First-principles data

At the r2SCAN level, the non-dissociated 60° dislocation in AlAs (aluminium arsenide) in F-43m (Burgers vector 1/2⟨110⟩, line along ⟨110⟩, glide plane (111), core structure: glide set, with a 5/7 ring and a single period, dipole array with cores 20 Å apart) (remark: not checked against measurements) shows a smallest Al-As bond distance at the As core of the dislocation of 2.38 angstrom, a largest Al–As bond distance at the As core of 2.60 angstrom and a d(As-As) at the As core of 2.46 angstrom.